First-principles data

compound	space group	system	method	remark	result
gaseous LaCl2(NEtMe)	-	name: dichloro(ethylmethylamido)lanthanum	G0W0@ωB97X-D3(BJ)//ωB97X-D3(BJ)	not checked against measurements	binding energy of occupied level 7 (counted from the highest, with levels of like energy grouped) 11.6 eV; binding energy of occupied level 8 (counted from the highest, with levels of like energy grouped) 12.8 eV; binding energy of occupied level 9 (counted from the highest, with levels of like energy grouped) 13.0 eV; binding energy of occupied level 10 (counted from the highest, with levels of like energy grouped) 13.8 eV; binding energy of occupied level 11 (counted from the highest, with levels of like energy grouped) 14.8 eV; binding energy of occupied level 12 (counted from the highest, with levels of like energy grouped) 15.3 eV
nickel monosilicide (NiSi)	Pnma	mode I cleavage on (100), stepped cleavage of the MnP type (b < a < c) in a 6.49 × 6.49 Å mesh with an included angle of 118°	r2SCAN+rVV10 on r2SCAN geometries	not checked against measurements; may depend on the slab's thickness	relaxed work of separation (both faces together, for the lowest structure found in r2SCAN) 4.84 J/m²
free-standing (101) slab of tetragonal (P42/nmc) Hf₀.₅Zr₀.₅O₂ with 6 cation layers	-	orientation referred to a 3.6 × 3.6 × 5.2 Å cell, alternate Hf and Zr planes, clean slab, 1 Zn replacing Hf and 1 O vacancy per 45 Å² lateral cell, dopants at the surface cation layer	r2SCAN+rVV10	not checked against measurements; the doped film is only metastable; the k-mesh can miss a band edge	ionisation energy (face near the dopants) 6.64 eV; ionisation energy (far face) 6.72 eV; electron affinity (face near the dopants) 2.86 eV; electron affinity (far face) 2.95 eV; calculated band gap (counting any surface states) 3.77 eV
Mg-substituted polar orthorhombic Hf₀.₂₅Zr₀.₇₅O₂ with Mg on 6.25% of cation sites and 3.12% of the O sites vacant to compensate it	-	stress-free, one Zr₂₃Hf₇Mg₂O₆₂ SQS, monodomain, 1 = long axis, 3 = polarization direction with fluorite as the nonpolar reference	HSE06	not checked against measurements	piezoelectric constant d33 -0.5 pm/V; piezoelectric constant d31 -1.9 pm/V; piezoelectric constant d32 -2.1 pm/V; piezoelectric constant d15 -1.0 pm/V; piezoelectric constant d24 8.0 pm/V; piezoelectric constant d33,f of a clamped film (along c) -1.67 pm/V